First-principles data

| Crystal | Method | Energy relative to the starting structure [eV] |
|---|---|---|
| SiO2: α-quartz with 1 B, 2 O and 1 H added, structure e8d3cc | PBEsol | -0.35 |
| Si: the Si(001) surface with 2 P, 1 Si and 1 H added, structure 9af327 | PBEsol | 0.11 |
| HfO2: monoclinic HfO2 with 1 N and 1 Si added, and 1 O removed, in charge state +2, structure f8df16 | r²SCAN | -0.27 |
| SiC: 4H-SiC with 3 H added and 1 Si removed, in charge state +1, structure d26e47 | PBEsol | -9.32 |
| GaN: GaN with 1 C, 1 Ga and 1 O added, and 2 N removed, in charge state +1, structure 01cd29 | PBEsol | -0.40 |
| Al2O3: α-Al2O3 with 1 O and 1 H added, in charge state −1, structure c92a01 | PBEsol | -1.41 |
| Ru: the Ru(0001) surface with 1 F and 2 Ru added, structure 92f9d5 | PBEsol | -0.70 |
| AlN: AlN with 2 C and 1 H added, structure 8d7bd6 | PBEsol | 0.30 |
| In2O3: In2O3 with 1 N and 2 Sn added, and 2 In removed, in charge state +1, structure d27da1 | PBEsol | 0.02 |